Task: estimate the PBEsol result for Ti4Mo3Rh (Pmmm, #47).
Answer: elastic Debye temperature 330.8 K

Q: What does MACE-MPA-0 (machine-learned potential) give for KNaZn3O4 (Cm)?
A: The shear modulus (Hill average) is 28.74 GPa, the Young's modulus (Hill average) is 76.18 GPa, the Poisson's ratio (Hill average) is 0.325, the longitudinal speed of sound in a polycrystal is 5.142 km/s, the transverse speed of sound in a polycrystal is 2.616 km/s and the elastic Debye temperature is 360.8 K.

Q: What does HSE06 give for Ir3Ga2Al (P4/mmm, #123)?
A: The calculated band gap is 0.00 eV.

Q: What does PBEsol give for Nb6SnIr (Pm-3, #200)?
A: The volume is 17.3 Å³/atom.